gas-phase dissociation Zn(CH2SiMe3)Cl⁺ → ZnCl⁺ + CH2SiMe3
functional: ωB97M-V//ωB97X-D3(BJ)
remark: not checked against measurements
D(0 K): 2.98 eV

reaction AsF<sub>2</sub>Br⁺(g) → AsF<sub>2</sub>(g) + Br⁺(g)
functional: ωB97M-V//ωB97X-D3(BJ)
remark: not checked against measurements
D(0 K): 3.43 eV

F⁻ formation from gas-phase SbFBr<sub>2</sub>⁻ by neutral loss of SbBr<sub>2</sub>
functional: ωB97M-V//ωB97X-D3(BJ)
remark: not checked against measurements
D(0 K): 3.08 eV

loss of N<sub>2</sub> from gas-phase Ni(CO)(N<sub>2</sub>)⁺ to form Ni(CO)⁺
functional: ωB97M-V//ωB97X-D3(BJ)
remark: not checked against measurements; unsure, as CCSD(T) disagrees; the double hybrid and the other functionals disagree
D(0 K): 1.11 eV

the gas-phase dissociation CH2NH2⁻ → NH2⁻ + CH2, parent molecule: aminomethyl radical
functional: ωB97M-V//ωB97X-D3(BJ)
remark: not checked against measurements; the ion is at best metastable
D(0 K): 3.18 eV

gas-phase dissociation BMe2(AsH3)⁻ (rearranged) → BMe(AsH3) + CH3⁻
functional: ωB97M-V//ωB97X-D3(BJ)
remark: not checked against measurements; a ground state's spin is unsure
D(0 K): 7.01 eV

reaction SF<sub>5</sub>Cl⁺(g) → SF<sub>4</sub>Cl(g) + F⁺(g)
functional: ωB97M-V//ωB97X-D3(BJ)
remark: not checked against measurements
D(0 K): 9.52 eV

gas-phase dissociation TaO(OMe)2⁺ → TaO(OMe)⁺ + OCH3
functional: ωB97M-V//ωB97X-D3(BJ)
remark: not checked against measurements
D(0 K): 5.01 eV

gas-phase dissociation BCl(NMe2)⁻ → BCl⁻ + NMe2
functional: ωB97M-V//ωB97X-D3(BJ)
remark: not checked against measurements
D(0 K): 4.34 eV

O⁻ formation from gas-phase TaO(OH)<sub>2</sub>⁻ by neutral loss of Ta(OH)<sub>2</sub>
functional: ωB97M-V//ωB97X-D3(BJ)
remark: not checked against measurements; a ground state's spin is unsure
D(0 K): 7.32 eV

gas-phase F-loss channel [TaF<sub>2</sub>Cl<sub>2</sub>]⁺ → [TaFCl<sub>2</sub>]⁺ + F
functional: ωB97M-V//ωB97X-D3(BJ)
remark: not checked against measurements
D(0 K): 6.19 eV

the gas-phase dissociation WOCl2⁺ → WCl2 + O⁺
functional: ωB97M-V//ωB97X-D3(BJ)
remark: not checked against measurements; a ground state's spin is unsure
D(0 K): 12.57 eV

Al + S⁺ dissociation channel of gas-phase AlS⁺
functional: ωB97M-V//ωB97X-D3(BJ)
remark: not checked against measurements
D(0 K): 5.55 eV

gas-phase dissociation CF3C≡CF⁺ → C3F3⁺ + F, parent molecule: tetrafluoropropyne
functional: ωB97M-V//ωB97X-D3(BJ)
remark: not checked against measurements
D(0 K): 1.51 eV

loss of neutral N<sub>2</sub> from Ir(CO)(N<sub>2</sub>)⁻ to form Ir(CO)⁻ in the gas phase
functional: ωB97M-V//ωB97X-D3(BJ)
remark: not checked against measurements; unsure, as CCSD(T) disagrees; includes a large, rough spin-orbit shift
D(0 K): 1.24 eV

I atom loss from gas-phase HfI<sub>4</sub>⁻ to give HfI<sub>3</sub>⁻
functional: ωB97M-V//ωB97X-D3(BJ)
remark: not checked against measurements; a ground state's spin is unsure; spin-contaminated
D(0 K): 3.80 eV

gas-phase dissociation V(OiPr)2⁺ → V(OiPr)⁺ + OiPr
functional: ωB97M-V//ωB97X-D3(BJ)
remark: not checked against measurements
D(0 K): 4.21 eV

breakup of the free AlCl₂(OSiH₃)⁻ ion into separated AlCl₂ and SiH₃O⁻ fragments
functional: ωB97M-V//ωB97X-D3(BJ)
remark: not checked against measurements
D(0 K): 3.56 eV

gas-phase dissociation SnMe3I⁻ → SnMe2I⁻ + CH3
functional: ωB97M-V//ωB97X-D3(BJ)
remark: not checked against measurements
D(0 K): 0.98 eV

gas-phase dissociation Ni(CO)3(OH2)⁻ (in loosely held pieces) → Ni(CO)2(OH2)⁻ (as loosely held pieces) + CO
functional: ωB97M-V//ωB97X-D3(BJ)
remark: not checked against measurements; the double hybrid and the other functionals disagree
D(0 K): 1.65 eV

loss of OH from gas-phase AlH<sub>2</sub>(OH)⁺ to form AlH<sub>2</sub>⁺
functional: ωB97M-V//ωB97X-D3(BJ)
remark: not checked against measurements
D(0 K): 2.14 eV

gas-phase dissociation ZnEt(OtBu)⁻ → ZnEt⁻ + OtBu
functional: ωB97M-V//ωB97X-D3(BJ)
remark: not checked against measurements; the ion is at best metastable
D(0 K): 2.86 eV

gas-phase dissociation styrene⁺ → Ph⁺ + C2H3
functional: ωB97M-V//ωB97X-D3(BJ)
remark: not checked against measurements
D(0 K): 4.77 eV

O⁻ formation from gas-phase OsO<sub>3</sub>⁻ by neutral loss of OsO<sub>2</sub>
functional: ωB97M-V//ωB97X-D3(BJ)
remark: not checked against measurements
D(0 K): 7.02 eV